Calculated properties

* Ba4SrInAl5 [No. 187], La-for-Ba substitution (LaBa) (14-fold site), 1 out of 12: HSE06 hybrid DFT (remark: doubtful: it includes the strain energy of another functional's geometry) substitution energy -0.53 eV
* Ta2WVS8 [No. 156]: N12 DOS within ~0.4 eV of EF 0.465 states/eV per atom, DOS spin polarization near EF -9.27 %, maximum local spin moment 0.791 Bohr magnetons
* Sc6PtSn2 [No. 157], neutral Sc monovacancy (VSc) (13-fold site), supercell size: 27 atoms, reference: pure elements: r2SCAN meta-GGA defect formation energy 1.82 eV
* Ag4TiTe4 [No. 121], Bi-for-Ti substitution (BiTi), 1 out of 4: DFT (PBEsol) substitution energy 2.82 eV
* CuHfP2 [No. 129]: r²SCAN+SOC computed Eg 0.00 eV
* MnFe2Ni3(100) surface [No. 12], 14.9 Å slab: DFT (PBEsol) (remark: doubtful) DOS within ~0.2 eV of EF 1.361 states/eV per atom, DOS spin polarization near EF -29.03 %, maximum local spin moment 2.774 Bohr magnetons
* MgCu2SiSe4 [Pmn21], Pd substituting for Cu, 1 in 8: RS-DDH (remark: doubtful) computed largest gap near EF 1.056 eV
* chalcopyrite cadmium silicon arsenide: DD-PBE0 computed largest gap near EF 1.076 eV, computed E_gap (HOMO-LUMO) 1.076 eV [experiment: band gap = 1.51 eV (chalcopyrite)]
* YCu3P2(11-20) surface [No. 164], 7.9 Å slab: r2SCAN meta-GGA surface energy per unit area 1.00 J/m²
* SiO2 [I-42d]: r²SCANh computed largest gap near EF 7.465 eV, computed E_gap (HOMO-LUMO) 7.465 eV [experiment: SiO2 (amorphous, fused silica): band gap = 9.0 eV (298 K)]
* Tl2Pb2Se3 [C2/m], (110) surface, 8.2 Å film: HISS computed smallest valence-to-conduction band gap at the same k-point 2.207 eV
* Mg3CdSn2O8 [No. 12], neutral Mg monovacancy (VMg) (4-fold site), 28-atom host supercell: DFT (PBEsol) (remark: doubtful: the moment doesn't fit the electron count, so bands are partly filled on this k-mesh) cell spin magnetic moment 0.875 Bohr magnetons, maximum local spin moment 0.192 Bohr magnetons